{"formula": "MoBr4 adsorbed on Mo(110) precovered with 5.3 Br per nm²", "case": "1.12 nm² cell", "xc": "r²SCAN+rVV10//rev-vdW-DF2", "remark": "the same calculation in rev-vdW-DF2 missed its lab check on clean surfaces; it may split as it lands; an adsorbed state may be short-lived", "change in adsorption energy relative to the clean surface (positive = weaker binding) [eV]": 2.79}